crystal & space group & system & theory & remark & result \\
\hline
monoclinic Bi2FeF8 (0 1 0) & C2/m & 7.3 Å thick & DFT-r2SCAN & - & EA 3.15 eV \\
MgHgS2 & Cm & (010) surface, 5.7 Å film & DFT-r2SCAN & - & theoretical min. direct gap 2.420 eV \\
tetragonal Pt2Fe3 (1 0 1) & I4/mmm & 7.9 Å thick & DFT-PBEsol & - & electron work function 4.74 eV \\
Cs2HfBr5I & I4mm & - & DFT-PBEsol & - & E_f -1.77 eV per atom \\
Ti2CO & I41/amd & (110) surface, 7.5 Å film & DFT-PBEsol & - & electron work function 3.21 eV \\
rhombohedral SnCr2CdO6 & R3 & - & DFT-r2SCAN & - & lattice parameter a 5.267 Å; lattice parameter c 13.87 Å \\
4Ha-TaSe2 & - & substitutional O impurity at the Se site (O_Se) (site 3 of 4), doped with 12.5% oxygen & r2SCAN+D3(BJ) & - & lattice parameter a 3.379 Å; lattice parameter c 24.88 Å; mean dopant-site bond length (CN = 3) 2.159 Å; relative variation of the volume per atom -7.000 % \\
Pt2CuAl & I4/mmm & (100) surface, 4.0 Å film & DFT (LDA) & - & electron work function 5.39 eV \\
CsRb3Gd4Se8 & R-3m & - & DFT-r2SCAN & - & E_f -2.00 eV per atom \\
tetragonal InKCs2Br4 & I4/mmm & - & DFT-HSE06 & - & E_f -1.62 eV per atom \\
triclinic SnTlCl3 & P-1 & substitutional Bi impurity at the Sn site (Bi_Sn), substituted fraction x = 1/6 & rVV10 & - & M_tot per cell 1 μ_B; largest atomic spin magnetic moment 0.310 μ_B \\
In2Ga2N3As & Cm & neutral As-on-Ga antisite (site 1 of 2), 32-atom cell & DFT-r2SCAN & - & average outward relaxation of the first-neighbor shell around the defect 0.170 Å; maximum displacement of a host atom from its unrelaxed position 0.203 Å \\
monoclinic PbCO2Cl & C2/m & substitutional Te impurity at the Cl site (Te_Cl), substituted fraction x = 1/8 & rVV10 & - & M_tot per cell 0.997 μ_B; largest atomic spin magnetic moment 0.394 μ_B \\
cubic TbBa2SbO6 & Fm-3m & - & DFT-HSE06 & - & theoretical energy of the lowest unoccupied state relative to the highest occupied state 4.448 eV; largest atomic spin magnetic moment 5.871 μ_B \\
hexagonal Bi2Si3O9 & P63/m & substitutional Rh impurity at the Si site (Rh_Si), substituted fraction x = 1/6 & DD-RSH-CAM & - & theoretical maximum gap around the Fermi energy 4.591 eV; theoretical energy of the lowest unoccupied state relative to the highest occupied state 4.591 eV; M_tot per cell 1 μ_B; largest atomic spin magnetic moment 0.584 μ_B \\
Cu5NiSb2 & I4/mmm & - & DFT (LDA) & doubtful: it includes the strain energy of another functional's geometry & E_f 0.14 eV per atom \\